Relaxed structures from a DFT study of C on O's site next to interstitial H in HfO2 (Pca21); at a 3-fold site of O

They can include metastable forms, forms that only their symmetry keeps from distorting, and reference structures, such as a clean host or a free molecule. Many lattices were held, and may come from another functional. Learned potentials proposed many of the starting structures, and made any amorphous part.

A supercell with the defect (1 C, 1 H, 32 Hf and 63 O atoms, charge +1), relaxed in r2SCAN:
97
Lattice="10.4922 0 0 0 5.0301 10.1176 5.2461 -10.0602 0" pbc="T T T"
Hf 10.658 -8.898 0.01
Hf 13.287 -6.199 0.009
Hf 5.405 -3.869 0.021
Hf 2.8 -1.167 0
O 9.29 -4.869 1.224
O 6.621 -5.297 1.251
O 11.893 -5.225 1.261
O 4.02 -4.834 1.281
O 1.381 -0.214 1.263
O 6.655 -0.214 1.272
O 4.024 0.18 1.268
O 9.263 0.207 1.252
O 8.624 -2.168 1.723
O 5.933 -7.92 1.841
O 11.209 -7.932 1.829
O 8.577 -7.224 1.796
O 13.822 -7.185 1.84
O 5.981 -2.883 1.837
O 11.184 -2.875 1.835
O 3.334 -2.172 1.829
Hf 7.774 -3.887 2.402
Hf 5.093 -6.191 2.54
Hf 10.329 -6.226 2.501
Hf 12.937 -3.866 2.521
Hf 5.091 -1.191 2.528
Hf 10.308 -1.149 2.475
Hf 2.452 1.16 2.519
Hf 7.699 1.175 2.521
O 9.149 -4.95 3.727
O 11.746 -5.279 3.788
O 6.476 -5.091 3.798
O 3.822 -4.834 3.81
O 1.196 -0.239 3.805
O 6.454 -0.181 3.82
O 3.827 0.167 3.8
O 9.137 0.207 3.782
O 7.176 -7.882 4.319
O 9.799 -7.218 4.342
C 7.956 -2.822 4.332
O 12.341 -2.849 4.336
O 9.455 -2.363 4.337
O 15.071 -7.158 4.381
O 4.614 -2.19 4.355
O 7.204 2.11 4.387
Hf 8.049 -6.199 5.045
Hf 13.285 -6.237 5.062
Hf 10.703 -3.955 5.055
Hf 5.325 -3.924 5.114
H 7.936 -3.571 5.124
Hf 2.797 -1.178 5.064
Hf 5.382 1.188 5.081
Hf 10.701 1.187 5.055
Hf 7.992 -0.883 5.165
O 6.64 -5.221 6.319
O 11.888 -5.224 6.317
O 9.27 -4.83 6.319
O 14.5 -4.841 6.328
O 11.914 -0.189 6.315
O 4.017 0.186 6.334
O 6.599 -0.116 6.4
O 9.315 0.266 6.356
O 11.179 -2.861 6.842
O 5.964 -2.84 6.821
O 3.334 -2.182 6.864
O 0.722 2.171 6.874
O 5.943 2.201 6.89
O 3.326 2.868 6.859
O 8.563 2.898 6.91
O 8.54 -2.056 6.999
Hf 10.303 -6.197 7.605
Hf 15.589 -6.207 7.599
Hf 7.703 -3.82 7.589
Hf 12.921 -3.846 7.601
Hf 5.069 -1.165 7.608
Hf 10.325 -1.171 7.605
Hf 2.457 1.174 7.594
Hf 7.693 1.231 7.657
O 6.476 -5.211 8.848
O 14.346 -4.814 8.84
O 11.71 -5.218 8.851
O 9.085 -4.822 8.854
O 6.462 -0.183 8.871
O 11.724 -0.187 8.854
O 3.844 0.196 8.864
O 9.099 0.213 8.86
O 7.157 -2.871 9.406
O 12.414 -2.864 9.407
O 4.544 -2.159 9.407
O 9.816 -2.159 9.43
O 1.927 2.17 9.411
O 7.163 2.167 9.445
O 4.544 2.868 9.414
O 9.803 2.876 9.386
Hf 5.418 -3.85 10.112
Hf 8.045 -1.183 10.09
Hf 10.671 1.178 10.106
Hf 8.05 3.882 10.097

A supercell with the defect (1 C, 1 H, 32 Hf and 63 O atoms, charge +1), relaxed in HSE06:
97
Lattice="10.4922 0 0 0 5.0301 10.1176 5.2461 -10.0602 0" pbc="T T T"
Hf 5.416 -8.875 0
Hf 10.655 -8.894 0.019
Hf 13.285 -6.202 0.016
Hf 5.402 -3.866 0.028
Hf 2.799 -1.172 0.008
O 9.296 -4.876 1.228
O 6.626 -5.29 1.253
O 11.902 -5.215 1.265
O 4.028 -4.843 1.285
O 1.392 -0.204 1.268
O 6.666 -0.203 1.278
O 4.034 0.169 1.271
O 9.275 0.196 1.256
O 8.637 -2.178 1.712
O 5.942 -7.911 1.829
O 11.217 -7.921 1.819
O 8.585 -7.234 1.783
O 13.831 -7.195 1.827
O 5.992 -2.872 1.826
O 11.194 -2.862 1.822
O 3.344 -2.184 1.818
Hf 7.777 -3.885 2.405
Hf 5.094 -6.194 2.545
Hf 10.327 -6.228 2.511
Hf 12.936 -3.862 2.528
Hf 5.092 -1.195 2.537
Hf 10.312 -1.149 2.48
Hf 2.453 1.164 2.527
Hf 7.699 1.18 2.528
O 9.137 -4.964 3.729
O 11.734 -5.267 3.794
O 6.464 -5.076 3.8
O 3.811 -4.845 3.815
O 1.187 -0.226 3.807
O 6.446 -0.175 3.829
O 3.817 0.155 3.803
O 9.126 0.198 3.785
O 7.166 -7.87 4.308
O 9.79 -7.232 4.33
C 7.987 -2.814 4.32
O 12.335 -2.84 4.326
O 9.459 -2.371 4.328
O 4.609 -2.203 4.343
O 15.062 -7.168 4.369
O 7.193 2.123 4.372
Hf 8.049 -6.203 5.052
Hf 13.283 -6.241 5.069
Hf 10.705 -3.95 5.067
Hf 5.318 -3.926 5.122
H 7.945 -3.562 5.111
Hf 2.795 -1.181 5.072
Hf 5.383 1.192 5.09
Hf 10.7 1.191 5.062
Hf 7.993 -0.888 5.172
O 6.649 -5.211 6.321
O 11.899 -5.211 6.321
O 14.509 -4.854 6.334
O 9.279 -4.839 6.321
O 11.926 -0.178 6.317
O 4.028 0.176 6.337
O 6.611 -0.104 6.405
O 9.326 0.252 6.356
O 11.188 -2.851 6.834
O 5.973 -2.827 6.805
O 3.335 2.857 6.848
O 3.342 -2.194 6.852
O 0.729 2.181 6.863
O 5.95 2.213 6.879
O 8.571 2.885 6.896
O 8.55 -2.067 6.988
Hf 10.301 -6.2 7.613
Hf 15.587 -6.213 7.608
Hf 7.7 -3.817 7.594
Hf 12.921 -3.842 7.612
Hf 5.07 -1.168 7.613
Hf 10.322 -1.175 7.612
Hf 2.456 1.177 7.6
Hf 7.692 1.236 7.666
O 14.331 -4.826 8.846
O 6.461 -5.2 8.852
O 11.696 -5.207 8.856
O 9.07 -4.833 8.857
O 6.448 -0.171 8.875
O 11.711 -0.175 8.858
O 3.831 0.185 8.867
O 9.084 0.202 8.864
O 7.144 -2.859 9.391
O 12.403 -2.852 9.397
O 4.533 -2.17 9.394
O 9.805 -2.17 9.42
O 1.916 2.181 9.399
O 7.152 2.179 9.434
O 4.533 2.857 9.403
O 9.791 2.863 9.373
Hf 8.042 -1.188 10.098
Hf 10.669 1.181 10.113
Hf 8.047 3.879 10.107

A supercell with the defect (1 C, 1 H, 32 Hf and 63 O atoms, charge +1), relaxed in PBEsol:
97
Lattice="10.4922 0 0 0 5.0301 10.1176 5.2461 -10.0602 0" pbc="T T T"
Hf 10.659 -8.898 0.009
Hf 13.288 -6.198 0.007
Hf 5.406 -3.87 0.02
O 9.289 -4.867 1.226
O 6.618 -5.299 1.255
O 11.891 -5.225 1.265
O 4.018 -4.833 1.285
O 1.38 -0.215 1.267
O 6.654 -0.216 1.276
O 4.023 0.182 1.272
O 9.263 0.209 1.255
O 8.621 -2.163 1.729
O 5.933 -7.922 1.839
O 11.21 -7.934 1.828
O 8.578 -7.222 1.793
O 13.822 -7.183 1.839
O 5.979 -2.885 1.836
O 11.184 -2.875 1.832
O 3.334 -2.171 1.826
Hf 7.772 -3.885 2.4
Hf 5.092 -6.19 2.538
Hf 10.328 -6.224 2.496
Hf 12.936 -3.866 2.518
Hf 5.089 -1.19 2.527
Hf 10.309 -1.146 2.473
Hf 2.451 1.161 2.517
Hf 7.698 1.174 2.521
O 9.155 -4.945 3.729
O 11.752 -5.284 3.791
O 6.482 -5.093 3.801
O 3.826 -4.831 3.814
O 1.199 -0.241 3.809
O 6.453 -0.183 3.824
O 3.829 0.171 3.805
O 9.14 0.204 3.786
O 7.176 -7.883 4.318
O 9.799 -7.214 4.338
C 7.967 -2.828 4.335
O 12.337 -2.849 4.333
O 9.44 -2.372 4.343
O 15.071 -7.158 4.378
O 4.609 -2.187 4.354
O 7.205 2.106 4.387
Hf 8.051 -6.196 5.041
Hf 13.289 -6.236 5.059
Hf 10.708 -3.959 5.053
Hf 5.332 -3.921 5.111
H 7.932 -3.594 5.134
Hf 2.799 -1.177 5.062
Hf 5.382 1.19 5.079
Hf 10.702 1.185 5.053
Hf 7.988 -0.882 5.167
O 6.639 -5.222 6.323
O 11.888 -5.226 6.321
O 9.269 -4.826 6.323
O 14.501 -4.838 6.33
O 11.911 -0.19 6.318
O 4.015 0.189 6.338
O 6.594 -0.117 6.407
O 9.311 0.271 6.361
O 11.181 -2.862 6.839
O 5.961 -2.841 6.822
O 3.333 -2.178 6.864
O 0.721 2.17 6.872
O 5.943 2.201 6.887
O 3.327 2.87 6.855
O 8.563 2.903 6.909
O 8.537 -2.052 6.997
Hf 10.302 -6.195 7.603
Hf 15.588 -6.204 7.596
Hf 7.702 -3.82 7.586
Hf 12.92 -3.845 7.599
Hf 5.066 -1.164 7.607
Hf 10.324 -1.169 7.601
Hf 2.456 1.175 7.59
Hf 7.691 1.232 7.654
O 14.348 -4.811 8.843
O 6.478 -5.211 8.853
O 11.711 -5.219 8.855
O 9.087 -4.82 8.858
O 6.463 -0.183 8.876
O 11.725 -0.188 8.858
O 3.844 0.198 8.868
O 9.101 0.216 8.863
O 7.157 -2.871 9.404
O 12.414 -2.866 9.406
O 4.543 -2.156 9.407
O 9.816 -2.157 9.426
O 1.927 2.169 9.408
O 7.164 2.166 9.445
O 4.544 2.869 9.411
O 9.802 2.88 9.387
Hf 5.42 -3.85 10.108
Hf 8.047 -1.18 10.087
Hf 10.672 1.178 10.102
Hf 2.802 3.864 10.115
Hf 8.051 3.885 10.095

A supercell with the defect (1 C, 1 H, 32 Hf and 63 O atoms, charge +1), relaxed in RPBE:
97
Lattice="10.4922 0 0 0 5.0301 10.1176 5.2461 -10.0602 0" pbc="T T T"
Hf 10.662 -8.901 0
Hf 5.409 -3.871 0.011
O 6.61 -5.308 1.245
O 9.278 -4.856 1.216
O 9.247 0.225 1.244
O 11.88 -5.239 1.253
O 4.007 -4.82 1.273
O 1.365 -0.23 1.255
O 6.64 -0.23 1.262
O 4.008 0.197 1.261
O 8.599 -2.146 1.743
O 11.193 -7.953 1.85
O 8.562 -7.205 1.815
O 3.315 -2.151 1.849
O 5.915 -7.939 1.862
O 13.804 -7.165 1.862
O 5.96 -2.903 1.86
O 11.163 -2.895 1.859
Hf 7.767 -3.884 2.401
Hf 5.092 -6.188 2.531
Hf 10.33 -6.223 2.487
Hf 12.937 -3.868 2.51
Hf 5.088 -1.187 2.516
Hf 10.304 -1.147 2.465
Hf 2.45 1.157 2.509
Hf 7.7 1.171 2.513
O 9.167 -4.932 3.721
O 11.767 -5.297 3.778
O 6.498 -5.115 3.793
O 3.843 -4.813 3.801
O 1.208 -0.261 3.8
O 6.464 -0.195 3.806
O 3.842 0.186 3.793
O 9.153 0.212 3.777
O 1.949 2.155 4.34
O 9.819 -7.194 4.362
O 15.091 -7.14 4.399
O 12.351 -2.863 4.351
C 7.935 -2.843 4.353
O 9.433 -2.363 4.357
O 4.628 -2.165 4.376
O 7.226 2.087 4.412
Hf 8.051 -6.197 5.035
Hf 10.704 -3.962 5.04
Hf 10.701 1.182 5.046
Hf 13.293 -6.233 5.051
Hf 5.348 -3.912 5.095
H 7.93 -3.603 5.143
Hf 2.8 -1.175 5.053
Hf 5.382 1.187 5.068
Hf 7.983 -0.885 5.154
O 6.633 -5.233 6.313
O 11.876 -5.241 6.309
O 9.261 -4.816 6.316
O 14.493 -4.817 6.313
O 11.895 -0.204 6.309
O 4 0.204 6.326
O 6.579 -0.132 6.392
O 9.296 0.283 6.351
O 5.95 -2.857 6.844
O 11.164 -2.875 6.851
O 3.317 -2.158 6.884
O 0.706 2.155 6.892
O 5.928 2.18 6.908
O 3.311 2.888 6.879
O 8.548 2.925 6.932
O 8.521 -2.036 7.019
Hf 10.305 -6.194 7.595
Hf 15.591 -6.197 7.585
Hf 7.708 -3.821 7.583
Hf 12.922 -3.847 7.587
Hf 5.066 -1.163 7.6
Hf 10.327 -1.166 7.595
Hf 2.456 1.173 7.584
Hf 7.693 1.228 7.643
O 6.496 -5.225 8.841
O 11.728 -5.232 8.841
O 9.105 -4.806 8.849
O 14.365 -4.794 8.828
O 11.741 -0.202 8.848
O 6.48 -0.197 8.864
O 3.86 0.213 8.857
O 9.118 0.233 8.853
O 7.177 -2.891 9.431
O 12.432 -2.883 9.423
O 4.562 -2.139 9.428
O 9.836 -2.139 9.447
O 1.947 2.15 9.433
O 4.564 2.888 9.435
O 9.825 2.902 9.409
O 7.183 2.148 9.463
Hf 5.421 -3.853 10.102
Hf 8.049 -1.177 10.08
Hf 13.289 -1.166 10.117
Hf 10.672 1.178 10.096
Hf 2.803 3.867 10.107
Hf 8.053 3.887 10.082
